Computed values

crystal  symmetry  system  method  result
PtHf6Se2  P31m  -  GAM  density of states within about 0.4 eV of the Fermi energy 0.613 states/eV per atom
AgZrHfMg  -  slab cut parallel to the (110) plane, about 9 Å thick, with Au for the outermost Ag  DFT-LDA  density of states within about 0.2 eV of the Fermi energy 0.902 states/eV per atom